DFT results

Within RPBE-D3//r2SCAN+rVV10, Mo(C6H6)2/a-Si2N2O (surface groups per nm²: 1.7 NH2, 3.4 OH, 3.4 NH) (adsorbed as the whole molecule, 0.85 per square nanometre) (remark: not checked against measurements; one small patch, and a learned potential made the glass; the surface is metastable, as it has a lower form) is found to have an adsorption energy (negative if bound) of -0.77 eV. Within r2SCAN meta-GGA, an O atom (bonded to 2 In and 1 Ga; 2.85 Å from the defect) at an O vacancy holding one H (charge +1; as H on metal; the missing O was bonded to 2 In and 1 Ga; nearest metals In at 2.0 Å, In at 2.2 Å, Ga at 2.9 Å, Ga at 3.1 Å and Zn at 3.2 Å) in amorphous InGaZnO4 of low density (5.53 g/cm³) (remark: such values missed their lab check; a learned potential made the glass) is found to have a ¹⁷O quadrupole coupling C_Q (eQV_zz/h) of 4.65 MHz and an EFG asymmetry parameter η of 0.24.